DFT results

a-Y0.9Ta0.1O1.6/GaN heterojunction by dielectric-dependent PBE0 (remark: a learned potential made the glass) → calculated energy gap of the insulator 5.732 eV
a-Nb0.6La0.4O2.1/GaN heterojunction by dielectric-dependent PBE0 (remark: a learned potential made the glass) → calculated energy gap of the insulator 5.186 eV
a-Hf0.7Lu0.3O1.85/Si heterojunction by dielectric-dependent PBE0 (remark: a learned potential made the glass; this method failed its lab check) → calculated energy gap of the insulator 6.101 eV
a-Al0.7Ga0.3O1.5/Si heterojunction by dielectric-dependent PBE0 (remark: a learned potential made the glass; this method failed its lab check) → calculated energy gap of the insulator 6.209 eV
a-Y0.6Al0.4O1.5/InGaAs2 heterojunction by dielectric-dependent PBE0 (remark: a learned potential made the glass; this method failed its lab check) → calculated energy gap of the insulator 6.206 eV
a-TiO2/SiGe heterojunction by dielectric-dependent PBE0 (remark: a learned potential made the glass; this method failed its lab check) → calculated energy gap of the insulator 4.660 eV
a-Ge0.7Si0.3O2/GaN heterojunction by dielectric-dependent PBE0 (remark: a learned potential made the glass) → calculated energy gap of the insulator 7.447 eV
a-Zr0.7Ti0.3O2/GaN heterojunction by dielectric-dependent PBE0 (remark: a learned potential made the glass) → calculated energy gap of the insulator 4.975 eV